Calculated properties

| compound | case | method | remark | solute contribution to the specific grain boundary resistance [fΩ m²] | resistance-area product [fΩ m²] | electron reflection coefficient R (mean) [%] | Landauer conductance per unit cross-sectional area [×10¹⁵ S/m²] |
|---|---|---|---|---|---|---|---|
| Cu solute at the Σ9 (114)[11̄0] STGB in bcc W | dopant on W site, 4.69 dopant atoms/nm² | LAK + Landauer transport | the same calculation in r2SCAN missed its lab check on pure metals' clean boundaries; the functionals differ widely on the added resistance; may not be converged | 0.49 | 2.03 | 60.9 | 0.2991 |
| tungsten-containing Σ = 3 (112)[11̄0] symmetrical tilt boundary in face-centred cubic Ir | dopant on Ir site, 2.76 dopant atoms/nm² | LAK + Landauer transport | the same calculation in r2SCAN missed its lab check on pure metals' clean boundaries; the solute hardly binds there; the solute's site lies off the boundary plane; may not be converged | 0.079 | 0.682 | 57.3 | 0.8411 |
| Ti impurity in a Σ5(001) twist boundary of FCC Al | dopant on Al site, 2.51 dopant atoms/nm² | PBEsol + Landauer transport | the same calculation in r2SCAN missed its lab check on pure metals' clean boundaries; may not be converged | 0.303 | 0.525 | 44.7 | 0.8513 |
| Σ3 (111) symmetric tilt grain boundary about the [11̄0] axis in CsCl-type RuAl, with Ti substituting for Al | solute concentration per unit boundary area: 3.24 nm⁻² | PBEsol + Landauer transport | the same calculation in r2SCAN missed its lab check on pure metals' clean boundaries; the solute hardly binds there; the solute's site lies off the boundary plane; may not be converged | -0.060 | 1.43 | 66.5 | 0.4642 |